Calculated properties

## Cs$_2$VI$_5$Br [I4mm, no. 107]
hybrid DFT (HSE06) results
largest spin moment on one atom: 1.170 μB

## Pb2Te3 [C2/c]
PET-OMAD-S (machine-learned potential) results
bulk modulus: 30 GPa

## Ag$_7$AuGa$_2$Sb [Cm, no. 8]
hybrid DFT (HSE06) results
calculated band gap: 0.00 eV

## ThSi2-type yttrium disilicide
hybrid DFT (HSE06) results
energy of formation: -0.57 eV/atom

## Co$_4$P$_4$Se$_3$S [R3, no. 146]
DFT (r2SCAN) results
hole mass (harmonic mean over directions): 0.424 m_e

## NbZrSe$_2$Te$_2$ [Cm, no. 8]
r2SCAN-L results
remark: doubtful: it includes the strain energy of another functional's geometry
energy of formation: -0.94 eV/atom

## NbAg2 [Immm]
WC results
density of states within about 0.2 eV of the Fermi level: 0.483 states/eV per atom
mean Fermi velocity: 3.931 10⁵ m/s

## Pb$_2$SnSiAs$_4$ [I-4, no. 82]
PET-MAD-S 1.6 (machine-learned potential) results
elastic constant C11: 86.44 GPa
elastic constant C12: 54.40 GPa
elastic constant C13: 33.80 GPa
elastic constant C33: 28.10 GPa
elastic constant C44: 13.41 GPa

## double perovskite Ba$_2$MgMoO$_6$
DFT-PBEsol results
median energy of the optical transitions: 7.663 eV

## Pb$_3$CdSe$_4$ [Amm2, no. 38]
r2SCAN+rVV10 results
calculated band gap: 0.69 eV

## Co$_2$Ni$_7$ [P-31m, no. 162]
DFT-PBEsol results
net moment: 0.86 μB/atom

## CSe2 [P42/mnm]
hybrid DFT (HSE06) results
remark: doubtful
mean electron mass: 0.96 m_e

## In$_4$SbAs$_3$Si$_4$S$_4$ [R3m, no. 160]
DFT (LDA) results
calculated band gap: 0.00 eV

## PbSrSTe [R3m, no. 160]
DFT (LDA) results
hole mass (harmonic mean over directions): 0.365 m_e
shear modulus (Hill average): 27.46 GPa
Young's modulus (Hill average): 69.74 GPa
elastic constant C11: 84.85 GPa
elastic constant C12: 27.63 GPa

## MgHg$_2$S$_3$ [Cm, no. 8], Cm order
DFT-PBEsol results
energy of formation: -0.58 eV/atom

## In$_4$Al$_2$Sb$_3$As$_3$ [P-4m2, no. 115], -2.4% biaxial strain in the (001) plane
PET-OMat-S (machine-learned potential) results
volume: 30.1 Å³/atom